Simulation summary

Within rev-vdW-DF2, W4Se3Te5 (Pm) is found to have a DOS near EF (about ±0.4 eV) of 0.261 states/eV per atom.
A molybdenum dopant on an aluminum site in IrAl3 (P63/mmc) (1 of 36 replaced) was studied in revPBE, where its DOS near EF (about ±0.4 eV) equals 0.336 states/eV per atom.
WTa2Hf3N6 (P-6) was studied in PBE, where its DOS near EF (about ±0.4 eV) equals 0.230 states/eV per atom and its enthalpy of mixing ΔH_mix from the P3 end members HfWN2 and HfTaN2 equals -24.21 meV atom⁻¹.
Within PBE, a bismuth dopant on a vanadium site in VTi2CN2 (P-3m1) (1 of 4 replaced) is found to have a DOS near EF (about ±0.4 eV) of 0.454 states/eV per atom, a spin polarisation near the Fermi level of 26.91 %, a total spin moment per cell of 3.923 μB and a maximum local spin moment of 1.238 μB.
A neutral silicon vacancy in TaAlCSi (R3m) (28-atom simulation cell) was studied in PBEsol, where its DOS near EF (about ±0.4 eV) equals 0.307 states/eV per atom.
A tellurium dopant on a sulfur site in WTaSSe3 (P3m1) (1 of 4 replaced) was studied in r²SCAN+rVV10, where its DOS near EF (about ±0.4 eV) equals 0.321 states/eV per atom.
MoC (P63/mmc) was studied in PBE, where its DOS near EF (about ±0.4 eV) equals 0.354 states/eV per atom.
MoTiW2Si8 (P-1) was studied in PBE, where its DOS near EF (about ±0.4 eV) equals 0.287 states/eV per atom and its enthalpy of mixing ΔH_mix from the C2/m end members WMoSi4 and WTiSi4 equals -1.663 meV atom⁻¹.